DFT results

| crystal | symmetry | case | functional | remark | result | experiment |
|---|---|---|---|---|---|---|
| KNiRhCl6 | P-31c | - | PBEsol+DMFT | - | largest lasting moment of a d shell in the paramagnet 1.861 μB; largest instantaneous moment of a d shell 1.900 μB | - |
| MgSc2SiS6 | R-3 | - | DFT-PBEsol | - | volume 19.1 Å³ per atom | - |
| ordered LuTe0.5S0.5 | R3m | - | DFT-r2SCAN | - | density 9.198 g/cm³; mean distance to the nearest neighbour 2.755 Å; lattice constant a 3.913 Å; lattice constant c 20.81 Å; shortest distance from Lu to another atom 2.640 Å | - |
| Mg4TiAg5 | P4/mmm | - | PET-OMat-S (machine-learned potential) | doubtful: it relaxed to a cell whose proportions differ from the given one's by over 8% | volume 18.3 Å³ per atom | - |
| LiNbO3-type ZnTiO3 | R3c | - | B1WC | - | calculated smallest direct gap 4.455 eV | ZnTiO3 (R-3): band gap = 3.1 eV |
| CeFeSi | P4/nmm | - | DFT-PBEsol | - | magnetic moment 0.06 μB per atom | - |
| MgGa2SnN4 | Amm2 | - | DFT-HSE06 | - | calculated band gap 1.31 eV | - |
| Fe5Pb | P4/mmm | AFM, alternating (110) planes | PBEsol+SOC | - | magnetic moment 0.00 μB per atom | - |
| Rh8Co | I4/mmm | at 6 gigapascals | PET-OMat-S (machine-learned potential) | - | volume 13.4 Å³ per atom | - |
| HfZr2VN4 | Cm | - | PET-OMat-S (machine-learned potential) | - | shear modulus (Hill average) 133.6 GPa; Young's modulus (Hill average) 337.2 GPa; Poisson's ratio (Hill average) 0.262; longitudinal speed of sound in a polycrystal 6.926 km/s; transverse speed of sound in a polycrystal 3.934 km/s; elastic Debye temperature 581.2 K | - |
| FeCo4Ga3 | P4/mmm | - | DFT-r2SCAN | doubtful: it includes the strain energy of another functional's geometry | formation energy -0.20 eV per atom | - |
| Zn2HfZrN4 | P2/m | - | PET-MAD-S 1.6 (machine-learned potential) | without LO-TO splitting | highest zone-center phonon 648 cm⁻¹ | - |
| La2CuO4 | Cmce | - | AM05 | - | density of states within about 0.4 eV of the Fermi level 0.150 states/eV per atom | - |
| Al8PAs5Sb2 | R3m | - | DFT-r2SCAN | - | calculated band gap 0.74 eV | - |
| K2ScH5 | P4/mmm | - | PET-OMat-S (machine-learned potential) | - | formation energy -0.25 eV per atom | - |
| C8H10ClN3O | P-1 | at 1 GPa | DD-RSH-CAM | - | calculated smallest direct gap 5.169 eV | - |
| SrPb2Te2Se | Immm | - | DFT-r2SCAN | - | volume 33.9 Å³ per atom | - |
| RbTaCl6 | R-3m | - | DFT (LDA) | doubtful: the result may owe much to the strain of another method's geometry | electron effective mass 1.99 electron masses | - |
| Sn2CdBi2 | I4/mmm | - | PET-OMat-S (machine-learned potential) | - | lowest optical phonon at the zone centre (negative if imaginary) -70.46 cm⁻¹ | - |
| Pb2ZnO2Cl2 | C2/m | - | r²SCAN+rVV10 | - | lattice constant a 11.50 Å; lattice constant b 3.790 Å; lattice constant c 7.483 Å; density 6.987 g/cm³; mean distance to the nearest neighbour 2.246 Å; β of the conventional cell 121.9 ° | - |
| α-Li3N | - | +2% equibiaxial strain in (0001) | DFT-r2SCAN | - | strain normal to the (0001) plane -0.176 % | - |
| Cd2Hg2ZnSe3S2 | Cm | +1% equibiaxial strain in (100) | DFT-PBEsol | - | volume 25.9 Å³ per atom | - |
| FeCo3Pd | P21/m | - | MACE-MPA-0 (machine-learned potential) | - | volume 12.3 Å³ per atom | - |
| CuGe2P3 | Imm2 | - | DFT-PBEsol | - | density of states within about 0.2 eV of the Fermi level 0.083 states/eV per atom; shear modulus (Hill average) 51.93 GPa; Young's modulus (Hill average) 130.4 GPa; Poisson's ratio (Hill average) 0.255; longitudinal speed of sound in a polycrystal 5.995 km/s; transverse speed of sound in a polycrystal 3.437 km/s | - |